First-principles data

DFT-PBEsol run on wurtzite-type GaN with indium substituted on 50% of the cation sites, relaxed lattice parameters and positions (zero stress), one Ga24In24N48 SQS, no configurational averaging (remark: not checked against measurements) finished: unit-cell parameter a = 3.359 angstrom, lattice constant c = 5.443 angstrom
optB88-vdW//rev-vdW-DF2 run on surface step AlH2(N(CH3)3)* → AlH(N(CH3)3)* + H* on the Cu(111) surface (remark: the same calculation in rev-vdW-DF2 missed its lab check) finished: transition-state energy relative to the adsorbed reactant = 0.17 eV
DFT-HSE06 run on wurtzite GaN doped with Sc (50% of all cation sites), with the dopants restricted to alternating c-planes, fully relaxed Ga24Sc24N48 supercell (remark: this method missed its lab check) finished: computed E_gap (counting any defect levels) = 3.46 eV
rev-vdW-DF2//r2SCAN+rVV10 run on bare C54-TiSi2(001), etch step ClF3(g) → ClF (near the surface, with no covalent bond to it) + F (on 1 Si and 1 Ti) + F (on 1 Ti) (ClF3 breaking its Cl-F bond), periodic surface cell, 1.57 nm² in area (remark: not checked against measurements; the surface is metastable, as it has a lower form) finished: reaction energy ΔEr from the isolated reactants to the product = -7.40 eV